According to DFT-r2SCAN, Si-doped Σ5 (210)[001] symmetric tilt grain boundary of bcc Mo (solute coverage of one atom per 0.89 nm²) (remark: only its sign was checked against measurements) has a Rice-Wang strengthening energy per solute atom (positive = strengthening, negative = embrittling), solute in its most stable site on either fracture surface of -0.37 eV and a solute-induced change in work of separation, with the solute at its most stable site on either fracture surface of -0.07 J/m2.
According to DFT-r2SCAN, As substituting for Si at the coincidence interface of B20 CoSi(001) with Ti-terminated TiN(111) (one solute atom per 1.15 nm², matched at 6:15 surface cells, rotated by 0°, TiN strained by 1.5% and -2.4%) (remark: this method missed its lab check; an idealized interface, with no sites tried inside the TiN; the host has moments that may be an artifact; the interface was relaxed in a higher electronic state; the conductor would break within itself first) has a Rice-Wang ΔW_sep per solute, solute retained on the cleaved CoSi surface (< 0 embrittling) of -0.87 eV and a ΔW_sep/A, solute on the CoSi fracture surface of -0.12 J/m2.